DFT results

* reaction Ru(Me-amd)2(CO)2(g) + HCHO(g) → Ru(s) + 2 C2H2(g) + 4 HCN(g) + 3 CO(g) + 6 H2(g), Me-amd: N,N'-dimethylacetamidinate: RPBE//rev-vdW-DF2 (remark: this method missed its lab check, putting depositions too far uphill) electronic reaction energy 12.42 eV, reaction free energy with each gas at 1 bar (200 °C) 1.83 eV, reaction free energy with each gas at 1 bar (300 °C) 0.01 eV, reaction free energy with each gas at 1 bar (400 °C) -1.82 eV
* Rh(acac)(CO)2(a) → Rh(CO)2(a) + acac(a) on O-covered Rh(211), 7.9 O per nm², 1.78 nm² cell, acac: acetylacetonate: harmonic transition-state theory on RPBE//rev-vdW-DF2 (remark: the surface itself rearranges; DFT didn't follow the whole path; may be too fast, as any rise to the separated fragments isn't counted) log10 of the reaction probability per collision from the gas (300 °C, if the layer doesn't block it) -21.0
* m-ZrO2, Al_Zr-Al_Zr complex, charge -1, spin 1/2, about C1 symmetry, nucleus: Zr with 7 O at 2.09 to 2.25 Å, 3.42 Å from the atom with the most spin: HSE06 (remark: this charge is never the stable one; the sign means little, as η is near 1) quadrupole coupling eQVzz/h of ⁹¹Zr 24.2 MHz, field-gradient asymmetry η 0.99
* reaction Ti(N(CH3)2)3(Cp)* → Ti(N(CH3)2)2(Cp)* + N(CH3)2* on N/Ti-terminated TiN(100): harmonic transition-state theory on rev-vdW-DF2 (remark: this method missed its lab check on barriers) log10 of the forward rate constant in s⁻¹ (200 °C) 0.5, log10 of the forward rate constant in s⁻¹ (300 °C) 2.7, log10 of the forward rate constant in s⁻¹ (400 °C) 4.2